## orthorhombic LaInO3, As(O) center (3-fold site), 1/24 substitution
BLYP results
net spin magnetisation per cell: 1 μ_B
highest spin moment of any atom: 0.504 μ_B

## InGaAl4As6 [Cm, No. 8], V(As)^0 center (site 2 of 6), 36-atom supercell
LDA results
remark: doubtful
net spin magnetisation per cell: 0.173 μ_B
highest spin moment of any atom: 0.016 μ_B

## Ga3Al4As7 [Cm], neutral As vacancy (site 6 of 7), 28-atom cell
r2SCAN results
remark: doubtful: the moment doesn't fit the electron count, so bands are partly filled on this k-mesh
net spin magnetisation per cell: 0.554 μ_B
highest spin moment of any atom: 0.090 μ_B

## ZnCrPO5 [P-1, No. 2], V(Zn)^0 center, 32-atom supercell
r²SCAN+rVV10 results
net spin magnetisation per cell: 0.001 μ_B
highest spin moment of any atom: 2.427 μ_B

## delafossite CuAlO2 [R-3m, No. 166], Pb(Al) center, 1/13 substitution
r2SCAN results
net spin magnetisation per cell: 1 μ_B
highest spin moment of any atom: 0.188 μ_B

## NiCr2Te4 [I4_1/amd, No. 141], Cr(Ni)^0 center, 28-atom supercell
HSE06 results
remark: doubtful
net spin magnetisation per cell: 24.96 μ_B
highest spin moment of any atom: 3.843 μ_B

## RbLiBr2 [P4/nmm, No. 129], Te(Br) center (6-fold site), 1/16 substitution
optPBE-vdW results
net spin magnetisation per cell: 1.001 μ_B
highest spin moment of any atom: 0.423 μ_B

## alpha-PbO2 [Pbcn, No. 60], Ga(Pb) center, 1/8 substitution
AM05 results
remark: doubtful
net spin magnetisation per cell: 0.000 μ_B
highest spin moment of any atom: 0.000 μ_B

## GeSe2 [I-42d, No. 122], Co(Ge) center, 1/10 substitution
PBEsol results
net spin magnetisation per cell: 2.998 μ_B
highest spin moment of any atom: 1.552 μ_B

## wurtzite-stannite Cu2CdGeSe4, Br(Se) center (site 3 of 3), 1/16 substitution
r²SCAN+rVV10 results
net spin magnetisation per cell: 0.926 μ_B
highest spin moment of any atom: 0.180 μ_B

## LiCu2Si [Fm-3m, No. 225], Fe(Cu) center, 1/16 substitution
PBEsol results
remark: doubtful
net spin magnetisation per cell: 1.778 μ_B

## BaYMn4P4 [P4/mmm], neutral Mn vacancy, 40-atom cell
r2SCAN results
remark: doubtful: the cells may be in different spin or electronic states, so their differences needn't come from the stated change
net spin magnetisation per cell: 29.86 μ_B

## Ba6Ni2SiO7 [P1, No. 1], far configuration
BEEF-vdW results
net spin magnetisation per cell: 5.999 μ_B
highest spin moment of any atom: 1.273 μ_B

## In5GaSe3S3 [P3m1, No. 156], Pb(Ga) center, 1/4 substitution
r²SCAN+rVV10 results
remark: doubtful: the moment doesn't fit the electron count, so bands are partly filled on this k-mesh
net spin magnetisation per cell: 0.559 μ_B
highest spin moment of any atom: 0.067 μ_B

## YAgW2O8 [C2/m, No. 12], Ag(W)^0 center (4-fold site), 24-atom supercell
WC results
net spin magnetisation per cell: 1 μ_B
highest spin moment of any atom: 0.220 μ_B

## Mn4CrO8 [C2/m, No. 12], Zn(Mn) center (site 2 of 3), 1/8 substitution
HSE12s results
remark: not the ground state
net spin magnetisation per cell: 31 μ_B
highest spin moment of any atom: 4.413 μ_B